Calculations on As substituting for Se (As_{Se}) in zinc-blende ZnSe (F-43m) (defect charge -1, carrier-phonon scattering not included) with r2SCAN + T-matrix and Boltzmann transport (remark: this method missed its lab check on dopants that give free carriers; the defect's scattering is probably a little low; the change in the bonds probably reaches beyond the atoms calculated) yield a concentration of defects at which the phonon thermal conductivity at 300 K falls by 10% of 2.1e+20 per cm³.